1. BiInO3 (Pna21), -0.8% uniaxial strain along [010]: DFT (PBEsol) hole conductivity effective mass (directional harmonic mean) 2.345 m_e, elastic strain energy 0.398 meV per atom, uniaxial stress σ (positive in tension) -0.983 GPa